At the HISS level, Ge at the La position in A-lanthanum sesquioxide (total spin moment of 0 μB in the +1 charge state and 1 μB in the 0 charge state) (remark: one charge is never the lowest (negative U); the carrier changes its orbital on the way; from an extrapolated curve; such barriers missed their lab check, and real ones can be far lower) shows a classical barrier to electron trapping by the defect in charge state +1, from configuration-coordinate curves of 0.10 eV and a Marcus activation energy for electron capture by the defect in charge state +1 of 0.11 eV.
At the DFT-r2SCAN level, Si at the Ga position next to an In vacancy in indium gallium zinc oxide (No. 10) (ordered-cation cell, In site, coordination number 6 (O), d_avg = 2.19 Å, M = 2 μB (q = +2), M = 1 μB (q = +1)) (remark: the same atoms are lower as another defect; one vibration describes it poorly; such barriers missed their lab check, and real ones can be far lower) shows a classical barrier to electron trapping by the defect in charge state +2, from configuration-coordinate curves of 0.01 eV.
At the DD-r²SCAN level, antisite Si on the Hf sublattice in zircon-type hafnium(IV) silicate (total spin moment of 2 μB in the +2 charge state and 1 μB in the +1 charge state) (remark: the same atoms are lower as another defect; a real capture probably passes through an excited state; the carrier moves to other atoms on the way, and a lower barrier may exist; such barriers missed their lab check, and real ones can be far lower) shows a classical hole-capture energy barrier from the crossing of the configuration-coordinate curves, initial charge +1 of 0.00 eV and a hole capture barrier from Marcus theory (initial charge state +1) of 0.00 eV.
At the DD-r²SCAN level, Mn on Y's site in cubic Y2O3 (Ia-3) (on the Y site with 6 O neighbours at a mean 2.28 Å, net spin 4 μB at charge +2 and 3 μB at charge +1) (remark: the same atoms are lower as another defect; the host also self-traps holes; from an extrapolated curve; such barriers missed their lab check, and real ones can be far lower) shows a classical hole-capture energy barrier from the crossing of the configuration-coordinate curves, initial charge +1 of 0.03 eV and a hole capture barrier from Marcus theory (initial charge state +1) of 0.05 eV.
At the DFT-r2SCAN level, La at the Hf position in polar orthorhombic hafnium(IV) oxide (No. 29) (total spin moment of 1 μB in the 0 charge state and 0 μB in the -1 charge state) (remark: the same atoms are lower as another defect; from an extrapolated curve; such barriers missed their lab check, and real ones can be far lower) shows a classical barrier to electron trapping by the defect in charge state 0, from configuration-coordinate curves of 1.82 eV, a classical hole-capture energy barrier from the crossing of the configuration-coordinate curves, initial charge -1 of 0.11 eV and a hole capture barrier from Marcus theory (initial charge state -1) of 0.15 eV.
According to DFT-HSE06, Zn at the Al position next to an Al vacancy in wurtzite aluminium nitride (No. 186) (total magnetization (μB): 2 for q = -2, 1 for q = -3, metastable minimum for q = -3) (remark: the pair isn't bound at some charges; from an extrapolated curve; such barriers missed their lab check, and real ones can be far lower) has a classical barrier to electron trapping by the defect in charge state -2, from configuration-coordinate curves of 1.06 eV.
At the DD-r²SCAN level, an O vacancy next to an O vacancy in ordered Hf0.5Zr0.5O2 (No. 7) (on the O site with 2 Hf + 1 Zr neighbours at a mean 2.11 Å and the O site with 2 Hf + 2 Zr neighbours at a mean 2.19 Å, net spin 1 μB at charge +3 and 0 μB at charge +2, metastable configuration at charge +3) (remark: one charge is never the lowest (negative U); the pair isn't bound at some charges; the host also self-traps holes; such barriers missed their lab check, and real ones can be far lower) shows a classical hole-capture energy barrier from the crossing of the configuration-coordinate curves, initial charge +2 of 2.38 eV and a hole capture barrier from Marcus theory (initial charge state +2) of 2.20 eV.
At the DD-r²SCAN level, Zn on Sn's site in rutile SnO2 (P42/mnm) (net spin 1 μB at charge -1 and 0 μB at charge -2) (remark: the carrier changes its orbital on the way; from an extrapolated curve; such barriers missed their lab check, and real ones can be far lower) shows a classical hole-capture energy barrier from the crossing of the configuration-coordinate curves, initial charge -2 of 0.09 eV.
At the DFT-HSE06 level, antisite Ga on the P sublattice in 3C-gallium monophosphide (total spin moment of 1 μB in the -1 charge state and 0 μB in the -2 charge state) (remark: such barriers missed their lab check, and real ones can be far lower) shows a classical barrier to electron trapping by the defect in charge state -1, from configuration-coordinate curves of 0.43 eV, a Marcus activation energy for electron capture by the defect in charge state -1 of 0.51 eV and a hole capture barrier from Marcus theory (initial charge state -2) of 0.79 eV.
According to HISS, C at the Si position next to Ti at the Si position in β-trisilicon tetranitride (total magnetization (μB): 0 for q = -2, 1 for q = -3, metastable minimum for q = -3) (remark: the spin is unsure; such barriers missed their lab check, and real ones can be far lower) has a classical barrier to electron trapping by the defect in charge state -2, from configuration-coordinate curves of 0.10 eV and a Marcus activation energy for electron capture by the defect in charge state -2 of 0.10 eV.
According to DFT-HSE06, the H interstitial in 2H-moly disulfide (total spin moment of 1 μB in the 0 charge state and 0 μB in the -1 charge state) (remark: from an extrapolated curve; such barriers missed their lab check, and real ones can be far lower) has a classical barrier to electron trapping by the defect in charge state 0, from configuration-coordinate curves of 0.00 eV.
At the DFT-r2SCAN level, C at the O position in alpha-aluminum(III) oxide (total spin moment of 1 μB in the +1 charge state and 2 μB in the 0 charge state) (remark: one charge is never the lowest (negative U); a lower electronic state was found; one vibration describes it poorly; such barriers missed their lab check, and real ones can be far lower) shows a classical hole-capture energy barrier from the crossing of the configuration-coordinate curves, initial charge 0 of 0.07 eV.